Simulation summary

r2SCAN gives Ca3Ni2Sn3 (C2/m) a real part ε1 of the complex permittivity for 633 nm light of -3.5 and an ε″(633 nm) of 12.